{"formula": "gaseous RuI4", "case": "name: ruthenium tetraiodide", "xc": "binary-encounter-Bethe (BEB) theory on Hartree-Fock orbitals with an ωB97M-V threshold", "remark": "not checked against measurements; its ionization threshold is unsure; Hartree-Fock's electronic state may differ from DFT's", "σ_ion (total, electron impact, 10 eV) [Å²]": 0.658, "σ_ion (total, electron impact, 12 eV) [Å²]": 2.77, "σ_ion (total, electron impact, 15 eV) [Å²]": 7.32, "σ_ion (total, electron impact, 20 eV) [Å²]": 13.6, "σ_ion (total, electron impact, 30 eV) [Å²]": 20.6, "σ_ion (total, electron impact, 50 eV) [Å²]": 24.7}
{"formula": "zincblende SiGe", "case": "complex formed by a fluorine interstitial defect and an oxygen interstitial defect, an ordered alloy, charge +1, atom: Si with 1 O at 1.61 Å, 1 F at 1.67 Å and 2 Ge at 2.35 Å, 1.6 Å from the defect", "xc": "HSE06 ΔSCF on r2SCAN geometries", "remark": "such values missed their lab check; one k-point can split like atoms by about 0.3 eV; the frozen core may make Si's shifts 10 to 20% too large", "Si 2p core-level shift relative to the perfect crystal [eV]": 1.77}